DFT results

| crystal | space group | system | functional | remark | distance from the vacancy to the nearest Hf atom [angstrom] | radial distance r from the vacancy to the 2nd nearest of its neighbouring Hf atoms [angstrom] | distance from the vacancy to the 3rd nearest Hf atom [angstrom] | distance from the vacancy to the nearest O atom [angstrom] | radial distance r from the vacancy to the 2nd nearest of its neighbouring O atoms [angstrom] |
|---|---|---|---|---|---|---|---|---|---|
| monoclinic hafnium oxide | P21/c | vacancy on the O sublattice, threefold O site, neutral | DFT-HSE06 | a lower structure may have been missed; this charge state may not be the stable one | 1.96 | 2.02 | 2.12 | 2.46 | 2.51 |